DFT results

* clean Ru(0001) surface, gain peak (mostly the antisymmetric deformation of CH3 bonded to C) in the infrared difference spectrum (after less before, reacting groups only, field normal to the surface, 20 cm-1 line width) of the step EtSH → SEt* + H* (EtSH dissociates at a bond to H), lateral cell size 1.0 nm²: r2SCAN+rVV10 (remark: not checked against measurements; the product may have lower forms) IR intensity gain per cell, expressed as a single line of equal peak height 3.6 km/mol
* Si–O bond cleavage in SiF3-OAs(OH)2 (a cluster model of As-doped oxide) by HF2⁻ in aqueous solution, 1 M etchant, 3 more waters treated explicitly, associative channel: PBE0-D3(BJ)/SMD//B3LYP-D4 (remark: this method missed its lab check; the change with temperature is unreliable) log10 of the reaction rate per bond in 1/s from the Eyring equation at 80 °C with 1 M etchant 5.9
* gas-phase dissociative electron attachment e⁻ + GaH2Me → GaHMe⁻ + H: B2GP-PLYP-D3(BJ)//ωB97X-D3(BJ) (remark: not checked against measurements) 0 K thermochemical limit for the reaction 2.40 eV
* amorphous In-Ga oxide (In:Ga = 1:1), 36 In atoms, defect-free, quenched sample 3: LAK on r2SCAN geometries (remark: such values missed their lab check, which had only other elements; a learned potential made the glass) site-averaged absolute value of C_Q for ¹¹⁵In (all In sites) 210 MHz, mean indium-115 quadrupolar coupling magnitude C_Q for the 15 atoms with 5 oxygen nearest neighbours 256 MHz, mean indium-115 quadrupolar coupling magnitude C_Q for the 21 atoms with 6 oxygen nearest neighbours 178 MHz
* amorphous In2O3 (a-In2O3), O atom (bonded to 3 In; 2.72 Å from the defect) at an O vacancy holding two H (charge +2; as one H on metal and a hydroxyl; the missing O was bonded to 4 In; nearest metals In at 2.0 Å, In at 2.1 Å, In at 2.7 Å, In at 2.8 Å and In at 3.8 Å): LAK on r2SCAN geometries (remark: such values missed their lab check; a learned potential made the glass) ¹⁷O C_Q 4.99 MHz
* the reaction SiFN(CH3)2* → N(CH3)2* + SiF* on Si-terminated tetragonal WSi2(112): rev-vdW-DF2 (remark: this method missed its lab check; the surface itself rearranges) barrier height from the adsorbed reactant to the transition state 0.11 eV
* clean W(110) surface, reaction HfCp(NMe2)3 → C11H22HfN3* + H* (by C-H scission; HfCp(NMe2)3 = (cyclopentadienyl)tris(dimethylamido)hafnium) at a full inhibitor layer of 1,2,4-triazole (bound by triazole → C2H3N3*; 2.7 per nm²), less one molecule per cell,, at a gas pressure of 10 Pa, in a 1.48 nm² simulation cell: transition-state theory on optB88-vdW//r2SCAN+rVV10 (remark: not checked against measurements; with estimated vibrations) log10 of the site-normalized net reaction rate in s⁻¹ at 150 °C, with competing channels neglected 4.1, log10 of the site-normalized net reaction rate in s⁻¹ at 250 °C, with competing channels neglected 4.1, log10 of the site-normalized net reaction rate in s⁻¹ at 350 °C, with competing channels neglected 4.0
* Sr single atom on suspended monolayer h-BN with a single V_B defect, at the top of the penetration barrier: r2SCAN+rVV10 energy penalty for distorting the sheet 2.75 eV
* 4H-SiC [P63mc], F on C's site, in its lowest form at each charge: HSE06 (remark: not checked against measurements) formation energy change ΔE_form at the VBM for defect charge +1 and a -1.5% hydrostatic change in cell volume 95 meV, formation energy change ΔE_form at the VBM for defect charge +1 and a +1.5% hydrostatic change in cell volume -97 meV, strain-induced shift in formation energy under -2% in-plane biaxial strain on (001), q = +1, EF = E_VBM 119 meV, strain-induced shift in formation energy under +2% in-plane biaxial strain on (001), q = +1, EF = E_VBM -111 meV, E_form(ε = -1%) − E_form(ε = 0), uniaxial σ ∥ [100], q = +1, EF = EV, lowest-energy orientation -38 meV, E_form(ε = +1%) − E_form(ε = 0), uniaxial σ ∥ [100], q = +1, EF = EV, lowest-energy orientation -56 meV
* Rb–Cs pair (neutral atoms, isolated), lowest-energy electronic solution found, vs. two non-interacting atoms: scalar-relativistic r2SCAN (remark: not checked against measurements) interatomic potential energy U(r) at r = 0.8 Å 617.3 eV, interatomic potential energy U(r) at r = 0.9 Å 398.6 eV, interatomic potential energy U(r) at r = 1 Å 270.5 eV, interatomic potential energy U(r) at r = 1.1 Å 189.7 eV, interatomic potential energy U(r) at r = 1.2 Å 135.3 eV, interatomic potential energy U(r) at r = 1.3 Å 97.42 eV
* gaseous BH2(NEtMe), name: (ethylmethylamino)borane: PBE0-D3(BJ)//ωB97X-D3(BJ) (remark: not checked against measurements) adiabatic ionization energy 8.88 eV
* gaseous NHEt, name: ethylaminyl radical: CCSD(T)//ωB97X-D3(BJ) (remark: not checked against measurements) vertical IE 10.32 eV, adiabatic IE with rearrangement upon ionization 5.36 eV, EA (vertical) 0.43 eV, E(neutral) − E(anion) at the anion's equilibrium geometry 0.63 eV
* reaction 3 Mo(PF3)6(g) + SiCl4(g) + 2 H2(g) → Mo3Si(s) + 18 PF3(g) + 4 HCl(g): ωB97M-V with measured sublimation enthalpies and rev-vdW-DF2's formation energy of the solid (remark: this method missed its lab check) heat of reaction at 298 K (ΔH) 8.48 eV
* TMS-functionalized α-cristobalite SiO2(101) with 2.4 O-TMS and 2.4 OH per nm², C atom (in a molecule with no bond to the surface; bonded to H, O and 2 C) of intact adsorbed iPrOH, adsorbate coverage of 0.61 per nm²: r2SCAN ΔSCF on r2SCAN+rVV10 geometries (remark: not checked against measurements; one of several forms of this termination) core-level C 1s binding-energy shift (relative to C bonded to H, O and 2 C in gaseous iPrOH) -0.92 eV, initial-state part of the C 1s shift (relative to C bonded to H, O and 2 C in gaseous iPrOH) 0.08 eV, final-state (screening) part of the C 1s shift (relative to C bonded to H, O and 2 C in gaseous iPrOH) -1.00 eV
* zinc-blende SiGe [F-43m], Cu on Si's site, an ordered alloy, in its lowest form at each charge: HSE06 (remark: not checked against measurements) defect relaxation volume in charge state -2 at EF = E_VBM -0.2 Å3, ΔV_rel (q = -2, EF = EC) 5.4 Å3, biaxial strain coefficient of the defect formation energy ((001) plane, tensile positive), lowest value over all orientations, charge state -2, Fermi energy at the valence-band edge -71 meV/%, maximum dE_f/dε over defect orientations for biaxial tensile strain in the (001) plane, q = -2, EF at the VBM 38 meV/%, rate of change of the formation energy with uniaxial-stress tensile strain along [110], q = -2, Fermi energy at the valence band edge, lowest value over orientations -34 meV/%, formation energy change per unit tensile strain under [110] uniaxial stress, highest value over orientations, q = -2, EF at the valence band maximum 18 meV/%
* monoanion [InCl4(H2O)2]⁻ in water solution, distorted octahedral singlet complex: B3LYP-D4/C-PCM with no outer waters highest ν_harm 3814 cm^-1
* a-InGaZnO (In:Ga:Zn = 4:2:3), O atom (of a hydroxyl; neighbours Ga at 1.89 Å (which has 5 O), Zn at 1.93 Å (4 O); H at 0.995 Å; 0.99 Å from the defect) at interstitial H (charge +1; as a hydroxyl; nearest metals Ga at 2.3 Å, Zn at 2.4 Å, Ga at 2.8 Å, In at 3.1 Å and Zn at 3.2 Å): HSE06 ΔSCF on r2SCAN geometries (remark: a learned potential made the glass; without the cell's charged background, about 0.2 eV higher per unit of positive charge) O 1s XPS binding energy shift vs. the mean over O atoms in the defect-free film 1.50 eV
* a-InGaZnO (In:Ga:Zn = 10:1:1), O atom (bonded to 4 In at 2.10 to 2.37 Å), defect-free, melt-quenched sample 1: r2SCAN with semicore states (remark: such values missed their lab check; a learned potential made the glass) ¹⁷O C_Q 1.33 MHz
* amorphous indium zinc oxide with an atomic In:Zn ratio of 1:5, O atom (bonded to 1 In and 3 Zn; 2.94 Å from the defect) (the lower in coupling of 2 such) at an O vacancy (charge 0; the missing O was bonded to 1 In and 4 Zn; nearest metals Zn at 1.7 Å, Zn at 1.7 Å, In at 2.3 Å, Zn at 2.3 Å and Zn at 2.4 Å): r2SCAN (remark: such values missed their lab check; a learned potential made the glass; it may ionize in a larger cell) ¹⁷O C_Q -2.86 MHz, ηQ 0.43
* CoSi2(111) without adsorbates, its outer trilayer consisting of one Co plane between two Si planes, surface Co atom (bonded to 7 Si, and to Al of the adsorbate; 0.6 Å below the adsorbate-free surface's top heavy atom) beside intact adsorbed AlMe2(OiPr), adsorbate coverage of 0.91 per nm²: RPBE ΔSCF on r2SCAN+rVV10 geometries (remark: its lab check passed, but had no case like this; its calibration, in a metal, may not carry over; at best metastable, as a reacted form is lower) Co 2p3/2 binding energy (referenced to the Fermi level, calibrated to one measured line) 778.57 eV
* unsupported 8-cation-layer HfO2 (100) slab cleaved from the tetragonal P42/nmc phase, both surfaces with 1 × (2 F in place of one O) per 37 Å² cell each, indexed to a 3.6 Å × 3.6 Å × 5.2 Å cell: r2SCAN on r2SCAN+rVV10 geometries (remark: not checked against measurements; it may have no barrier to the lower form; only metastable) E_surf (mean of both faces, relative to the crystal and free HF and H2O at 0 K) 0.37 J m-2, relative energy ΔE with the bulk m-phase (P21/c) and isolated HF and H2O at 0 K as reference states 253.4 meV per cation, magnitude of the vacuum-level offset between the two faces 0.64 eV
* non-crystalline InGaZnO4 formed by cooling at 3 kelvin per picosecond, O atom (bonded to 1 In and 3 Ga; 3.70 Å from the defect) at interstitial H (charge -1; as H on metal; nearest metals Ga at 1.7 Å, Zn at 1.8 Å, Ga at 2.5 Å, In at 2.9 Å and In at 3.2 Å): r2SCAN (remark: not checked against measurements; a learned potential made the glass; usually not the lowest form at this charge; without the cell's charged background, about 0.2 eV higher per unit of positive charge; with the core hole its sign may differ) initial-state contribution to the O 1s binding energy shift from the average over O atoms in the defect-free film 0.07 eV, change in the atom's initial-state O 1s binding energy on introducing the defect -0.25 eV
* one Ga atom on free-standing monolayer 1H-MoS2 with O in place of one S of the upper face, where it lands from below: r2SCAN+rVV10 Bader partial charge of gallium 0.68 e, shortest Ga-S distance 2.65 Å
* transition state of the gas-phase reaction MoOCl4 + C6H5OH → Mo(OC6H5)(OH)Cl4, singlet path; second reactant: a molecular model of a phenolic hydroxyl; surface modeled: an oxidised carbon mask, or a resist: ωB97X-D3(BJ) imaginary frequency magnitude 1219 cm^-1, Hirshfeld charge of the first reactant fragment -0.03 e